Calculated properties

Compound	Space group	Case	Functional	Remark	Result
amorphous Ga2O3	-	Ga atom (bonded to 4 O; 2.64 Å from the defect) at interstitial H (charge -1; as a hydroxyl; nearest metals Ga at 2.5 Å, Ga at 2.6 Å, Ga at 2.6 Å, Ga at 2.7 Å and Ga at 3.0 Å)	r2SCAN	such values missed their lab check; a learned potential made the glass; metals trap two of the electrons, and in HSE06 such forms are almost never as stable as charge +1	⁷¹Ga C_Q -14.8 MHz; EFG asymmetry parameter η 0.48
HCO(ads) → CO(ads) + H(ads) on Si-terminated C54-phase TiSi2(111)	-	-	rev-vdW-DF2	this method missed its lab check; no saddle was found on the path	barrier along the proposed path, relative to the adsorbed reactant 0.70 eV
tungsten (211) surface	-	-	PBEsol	-	workfunction 4.35 eV
decomposition of chemisorbed or physisorbed Al(C2H5)3Br to surface-bound Al(C2H5)3 and Br on Al/Sc-terminated Al3Sc(111)	-	-	optB88-vdW//rev-vdW-DF2	the same calculation in rev-vdW-DF2 missed its lab check; no saddle was found on the path	barrier along the proposed path, relative to the adsorbed reactant 0.03 eV
gaseous LaCp3	-	name: tris(cyclopentadienyl)lanthanum	binary-encounter-Bethe (BEB) theory on Hartree-Fock orbitals with an ωB97M-V threshold	not checked against measurements; its ionization threshold is unsure; Hartree-Fock's electronic state may differ from DFT's	electron-impact ionisation rate coefficient for Maxwellian electrons at kT = 2 eV 2.1e-15 m³/s; electron-impact ionisation rate coefficient for Maxwellian electrons at kT = 3 eV 1.2e-14 m³/s; electron-impact ionisation rate coefficient for Maxwellian electrons at kT = 5 eV 6.4e-14 m³/s; electron-impact ionisation rate coefficient for Maxwellian electrons at kT = 10 eV 2.8e-13 m³/s
CH3C(CH)NH2(a) → CH3C(C)NH2(a) + H(a) on the Co(0001) facet	-	-	rev-vdW-DF2	-	transition-state C–H bond length for the bond being broken 1.68 angstrom; abs(ν_imag) at the TS, rigid slab 747 cm⁻¹; net adsorbate charge at the transition state from Bader analysis -0.54 e; ZPVE correction to the forward barrier height -0.12 eV
wurtzite AlN with Ge on 6.25% of the cation sites and compensating vacancies on 2.08% of the cation sites	-	stress-free, one quasi-random Al44Ge3N48 cell, uniform polarization reversal through the layered hexagonal structure	HSE06 on r2SCAN+rVV10 geometries	-	calculated bandgap (at the transition state) 4.17 eV
H in place of one Al atom in the top plane of the Al/Ni-terminated NiAl(110) surface	-	H sits at the side of the vacancy, whose formation is included	rev-vdW-DF2	-	z(H) − z(top atoms of clean surface) 0.71 angstrom; H displacement from the ideal lattice site 2.39 angstrom; shortest H–Ni distance 1.71 angstrom; shortest H–Al distance 1.97 angstrom; Bader net atomic charge Q(H) -0.43 e; largest atomic displacement in the host lattice 0.11 angstrom
InGaZnO4 (IGZO)	P2/m	vacant Ga site adjacent to a Si atom occupying a Ga lattice site, row-type Ga/Zn arrangement, net charge: -2, defect symmetry: C1	HSE06 at r2SCAN's lattice	-	mean Si–O distance (defect Si to 2 O neighbours) 1.624 angstrom
one Fe atom on free-standing monolayer 1H-MoTe2 with one Te vacancy in the upper face	-	where it lands from above	r2SCAN+rVV10	-	QTAIM charge of Fe 0.25 e; atomic moment of iron by Hirshfeld analysis 3.29 μB; total magnetisation 4 μB; shortest Fe–Mo interatomic distance 2.52 angstrom
monoclinic zirconium dioxide	-	-	r2SCAN+rVV10//rev-vdW-DF2	not checked against measurements	ΔfG at T = 200 °C, harmonic, referenced to Zr(s) + O2(g) at p(O2) = 1 bar -3.489 eV/atom; ΔfG at T = 300 °C, harmonic, referenced to Zr(s) + O2(g) at p(O2) = 1 bar -3.424 eV/atom; ΔfG at T = 400 °C, harmonic, referenced to Zr(s) + O2(g) at p(O2) = 1 bar -3.361 eV/atom
Zr(Hf) substitutional point defect at the 180° domain wall with (100) wall plane in FE orthorhombic Pca2_1 HfO2	-	tetragonal order retained and polar layers in registry across the DW, defect charge 0, site (0, 0, 0) of the nonpolar reference cell, 1 defect/51 Å² of DW, DW propagation by intra-tetrahedral O displacement	r2SCAN on r2SCAN+rVV10 geometries	not checked against measurements; the fixed cell favours places midway through a step; depends on the cell's width	barrier to the wall stepping through the defect in the more favorable direction 0.263 eV; domain-wall step barrier through the defect, harder direction 0.263 eV; Ea for domain-wall motion past the defect (overall, easy direction) 0.328 eV; overall DW propagation barrier across the defect site (harder direction) 0.329 eV